Ba₆TeS₅ (No. 12) by r2SCAN+rVV10 => rms vibrational amplitude of Ba in the a direction at 298 K 0.105 Å, u_rms(Ba) along b at 298 K 0.105 Å, √⟨u_c²⟩ of Ba at 298 K 0.105 Å, rms vibrational amplitude of Te in the a direction at 298 K 0.103 Å, u_rms(Te) along b at 298 K 0.103 Å, √⟨u_c²⟩ of Te at 298 K 0.104 Å
ScNi2Al (Fm-3m) by r2SCAN => plasma frequency ωp 5.4 eV, root-mean-square Fermi velocity 0.53 ×10⁶ m/s, Allen–Dynes logarithmically averaged phonon energy 15 meV, Allen–Dynes root-mean-square phonon frequency ω2 19 meV, electron-phonon coupling constant λ times mean square phonon energy 110 meV², λ-weighted median phonon energy 16 meV
TiV₂O₆ (No. 8) by r2SCAN+U and HSE06 => strongest IR peak position 473 cm-1, infrared intensity IIR of the strongest IR-active phonon 3233 km/mol, total IR intensity 15395 km/mol, highest infrared-active longitudinal optical mode frequency 934 cm-1
BaCu₂V₂O₈ (No. 122), absolute temperature 300 K by r2SCAN => median speed of heat-carrying phonons along the lowest-κ direction 1.7 km s⁻¹, median τ of heat-carrying phonons along the direction of lowest κ 10 ps